First-principles data

We ran WC on Zn substituting for Co (site 1 of 4) in Fe3Co7 (P-6m2) (14.3% Zn) and found that its density of states within about 0.4 eV of the Fermi level is 1.267 states/eV per atom, its spin polarisation near the Fermi level is -8.46 %, its net spin moment of the cell is 14.02 μB and its largest spin moment on one atom is 1.857 μB.
When a zinc-for-aluminum substitution (site 1 of 2) in trigonal Sc9Al3O2 (#164) (1 in 6) is calculated with vdW-DF3-opt2, the density of states within about 0.4 eV of the Fermi level is 0.851 states/eV per atom.
We ran r²SCAN on a magnesium-for-palladium substitution in B20 PdAl (6.25% Mg) and found that its density of states within about 0.4 eV of the Fermi level is 0.173 states/eV per atom.
When a neutral nitrogen interstitial defect in rhombohedral RhPd4 (#166) (35-atom cell) is calculated with BEEF-vdW, the density of states within about 0.4 eV of the Fermi level is 1.639 states/eV per atom.
We ran r²SCAN on the neutral copper vacancy in hexagonal YbCuSb (#194) (24-atom cell) (remark: doubtful) and found that its density of states within about 0.4 eV of the Fermi level is 5.293 states/eV per atom.
We ran r²SCAN on neutral antisite tantalum on the niobium sublattice in orthorhombic Ta4NbMo3 (#47) (32-atom cell) and found that its density of states within about 0.4 eV of the Fermi level is 0.912 states/eV per atom.
When a nickel-for-lithium substitution in beta-LiPb (25% Ni) is calculated with rMGGAC, the density of states within about 0.4 eV of the Fermi level is 0.410 states/eV per atom.
When a neutral Co-on-Ru antisite (8-fold site) in Ru2CoNi2Al3 (R3m) (32-atom cell) is calculated with HSE03, the density of states within about 0.4 eV of the Fermi level is 0.287 states/eV per atom, the spin polarisation near the Fermi level is -8.10 %, the net spin moment of the cell is 13.91 μB and the largest spin moment on one atom is 2.321 μB.